Simulation summary

Task: estimate the r2SCAN result for the (0001) face of Cd3Th [P6_3/mmc, #194] (7.3 Å film).
Answer: surface energy 1.0 J/m²

Q: What does MACE-MPA-0 (machine-learned potential) give for the (10-10) face of CdMnTe2 [P-3m1, #164] (14.7 Å film) (remark: not the ground state)?
A: The surface energy is 0.2 J/m².

Q: What does revPBE give for the (0001) face of 4H hexagonal Ag (16.3 Å film) (remark: doubtful: it includes the strain energy of another functional's geometry)?
A: The surface energy is 0.6 J/m².
Measurements on Ag (Fm-3m) find a mean surface energy of 1.14 J/m² (crystal-vapor).

Task: estimate the PBEsol result for the (11-20) surface of GaAlO3 [R3c] (7.3 Å film).
Answer: surface energy 1.8 J/m²